| formula | symmetry | functional | result |
|---|---|---|---|
| Ca2MnSnCl8 | P2/m | r2SCAN+U+rVV10 | average Bader volume of Ca 13.2 Å3; average Bader volume of Mn 11.5 Å3; average Bader volume of Sn 22.4 Å3; average Bader volume of Cl 32.2 Å3 |
| Ti₂Ga₂Al | #83 | r2SCAN meta-GGA | dNN(Ti–Al) 2.66 Å; NN Ga–Ga separation 2.67 Å; dNN(Ga–Al) 2.73 Å |
| Y₃TiO₅(OH)₃ | #11 | HSE06 hybrid DFT | theoretical direct gap Eg^dir 5.82 eV; theoretical band gap with SOC 5.79 eV |
| TlNbV₂O₈ | #62 | r2SCAN shifted to the HSE06 gap | real part of the refractive index for E ∥ a at 589 nm 2.27; refractive index along the b axis at 589 nm 2.27; nc(589 nm) 2.29 |
| MnFe₆Ga | #187 | r2SCAN meta-GGA | interband part of Im ε(ω) at a photon energy of 3 eV 16; interband part of Im ε(ω) at a photon energy of 5 eV 6.8 |
| PtGaAl | F-43m | r2SCAN meta-GGA | average Bader volume of Pt 30.3 Å3; average Bader volume of Ga 14.5 Å3; average Bader volume of Al 6.9 Å3 |
| BeCrSnF₆ | #1 | r2SCAN+U+rVV10 | principal EFG component Vzz at the Be site -0.17 ×10²¹ V/m²; EFG asymmetry parameter η at the Be site 0.67; magnitude of CQ(Be) 0.218 MHz; highest nuclear quadrupole resonance frequency of beryllium 0.117 MHz; principal EFG component Vzz at the Cr site -3.73 ×10²¹ V/m²; EFG asymmetry parameter η at the Cr site 0.08 |
| Tl₂NpCl₆ | #14 | r2SCAN+U | abs(m_spin) on Np (SOC) 2.73 μ_B; total spin moment (SOC included) 2.87 μB per formula unit |
| BaAu₂InS₄ | #23 | r2SCAN+rVV10 | elastic tensor component C44 15.8 GPa; elastic tensor component C55 17.1 GPa; elastic tensor component C66 6.3 GPa |
| In₁₂Sn₃Bi | #123 | r2SCAN meta-GGA | In 5s PDOS per atom integrated over occupied states 1.4; centre of gravity of the occupied In 5s states with respect to the Fermi energy -4.54 eV; In 5p PDOS per atom integrated over occupied states 1.7; centre of gravity of the occupied In 5p states with respect to the Fermi energy -3.68 eV; Sn 5s PDOS per atom integrated over occupied states 1.6; centre of gravity of the occupied Sn 5s states with respect to the Fermi energy -6.56 eV |
| Ba₃Zn₂In₂Ge₄ | #164 | r2SCAN meta-GGA | enthalpy of formation -0.53 eV/atom |
| YPdPtZn | R3m | r2SCAN meta-GGA | reflectance at a wavelength of 450 nm 49 %; reflectance at a wavelength of 550 nm 51 %; reflectance at a wavelength of 633 nm 56 %; reflectance at a wavelength of 650 nm 57 % |
| YMg₃Ni₈ | #160 | r2SCAN meta-GGA | enthalpy of formation -0.24 eV/atom |
| SrRu₂Zn₂B | #123 | r2SCAN meta-GGA | enthalpy of formation -0.25 eV/atom |
| ZnGa₂Br₈ | #12 | r2SCAN+rVV10 | principal EFG component Vzz at the Zn site 3.08 ×10²¹ V/m²; EFG asymmetry parameter η at the Zn site 0.02; magnitude of CQ(Zn) 9.09 MHz; highest nuclear quadrupole resonance frequency of zinc 2.73 MHz; principal EFG component Vzz at the Ga site -3.92 ×10²¹ V/m²; EFG asymmetry parameter η at the Ga site 0.93 |
| LuNi4Sn | F-43m | r2SCAN meta-GGA | Sn 5s PDOS per atom integrated over occupied states 1.3; centre of gravity of the occupied Sn 5s states with respect to the Fermi energy -8.51 eV; Sn 5p PDOS per atom integrated over occupied states 2.9; centre of gravity of the occupied Sn 5p states with respect to the Fermi energy -4.17 eV |
| fluorite-type platinum dialuminide | - | r2SCAN meta-GGA | free-carrier plasma frequency 8.19 eV; Fermi-surface rms average of vF 10.8 ×10⁵ m/s; λ × ρ0 8.16 ×10⁻¹⁶ Ω m² |
| BaAuSi | #198 | r2SCAN meta-GGA | elastic tensor component C11 88.4 GPa; elastic tensor component C12 50.0 GPa; elastic tensor component C44 31.0 GPa |
| Fr₃Pb₂F₇ | #139 | HSE06 hybrid DFT | theoretical bandgap 4.23 eV |
| bismuth phosphide | #12 | r2SCAN+rVV10 | average Bader volume of Bi 31.9 Å3; average Bader volume of P 22.3 Å3 |
| SrRhBi2 | P4/nmm | r2SCAN+rVV10 | interband part of Im ε(ω) at a photon energy of 3 eV 5.8; interband part of Im ε(ω) at a photon energy of 5 eV 6.8 |
| C3H7NO7Zn | P212121 | r2SCAN meta-GGA | r2SCAN-calculated gap in the absence of spin-orbit effects 4.81 eV |
| Sr₄Bi₂N | #65 | r2SCAN+rVV10 | CIELAB lightness 58; color coordinate a* -4; b* -9; chroma C* 10 |
| C₂₁H₁₄FIO₂S | #2 | r2SCAN+rVV10 | principal EFG component Vzz at the S site -20.0 ×10²¹ V/m²; EFG asymmetry parameter η at the S site 0.19; magnitude of CQ(S) 33.6 MHz; highest nuclear quadrupole resonance frequency of sulfur 16.9 MHz; principal EFG component Vzz at the I site 106 ×10²¹ V/m²; EFG asymmetry parameter η at the I site 0.04 |
| ScSn2 | Cmmm | r2SCAN meta-GGA | NN Sn–Sn separation 2.95 Å; dNN(Sc–Sn) 3.07 Å |
| TiNbB2 | Amm2 | r2SCAN meta-GGA | elastic tensor component C11 519 GPa; elastic tensor component C12 134 GPa; elastic tensor component C13 123 GPa; elastic tensor component C22 463 GPa; elastic tensor component C23 123 GPa; elastic tensor component C33 456 GPa |
| Y₂Zn₂Ga | #65 | r2SCAN meta-GGA | g(EF) 0.74 per eV per atom |
| Y₆Ga₂O | #14 | r2SCAN meta-GGA | free-carrier plasma frequency 1.17 eV; Fermi-surface rms average of vF 1.72 ×10⁵ m/s; λ × ρ0 69.5 ×10⁻¹⁶ Ω m²; lowest plasma frequency ωp 1.02 eV; maximum plasma energy ħω_p 1.29 eV; resistivity–mean free path product along the best axis 57.0 ×10⁻¹⁶ Ω m² |
| C12H18N8O6 | P-1 | r2SCAN+rVV10 | bulk modulus 17 GPa |
| In₂CrPuO₈ | #65 | r2SCAN meta-GGA | electron effective mass m* 2.80 m₀ |
| Zr₂Nb₄Al₃C₃ | #15 | r2SCAN meta-GGA | free-carrier plasma frequency 2.56 eV; Fermi-surface rms average of vF 3.16 ×10⁵ m/s; λ × ρ0 26.1 ×10⁻¹⁶ Ω m²; lowest plasma frequency ωp 1.87 eV; maximum plasma energy ħω_p 2.99 eV; resistivity–mean free path product along the best axis 20.6 ×10⁻¹⁶ Ω m² |
| K₂CaCu₃F₁₂ | #12 | r2SCAN meta-GGA | enthalpy of formation -2.47 eV/atom |